DFT results

Formula	Symmetry	Case	Functional	Result
BaSn2Te3	P-1, triclinic	(010) facet, d_slab = 14.0 Å	PET-OMAD-S (machine-learned potential)	γ_surf 0.28 J m⁻²
Na5Cl4Br	C2/m, monoclinic	(110) facet, d_slab = 11.4 Å	LDA	computed band gap E_g 4.08 eV
NiAlS2	I-42d, tetragonal	neutral S vacancy, 32-atom host supercell	PBEsol	near-Fermi-level density of states (DOS, window half-width ≈ 0.4 eV) 0.610 states/eV per atom; spin polarisation in the vicinity of the Fermi level -54.44 %; net μ_spin per cell 7.941 Bohr magnetons; maximum site-projected spin moment 0.914 Bohr magnetons
Hf3TiN4	C2/m, monoclinic	neutral Hf vacancy (site 3 of 4), 48-atom host supercell	PBEsol	near-Fermi-level density of states (DOS, window half-width ≈ 0.4 eV) 0.319 states/eV per atom